compound; space group; functional; result
KAgZrS₃; P2₁/m; r²SCAN; "m_e*[010] 0.49 mₑ; electron eff. mass (2° off the (100) normal) 1.5 mₑ; effective mass m_n* for electrons 2° away from the c axis 4.5 mₑ"
C32H24N2O2; P-1; HSE06; calculated energy gap 3.2 eV
CaLaAgSe₃; P2₁/m; r²SCAN+rVV10; "E_above_hull 87 meV/atom; atomisation energy per atom 4.67 eV/atom; calculated density 5.44 g cm⁻³"
VWSn; I4/mmm; r²SCAN; "logarithmic volume derivative of the magnetic moment 2.58; bulk modulus −V(∂P/∂V) 151 GPa"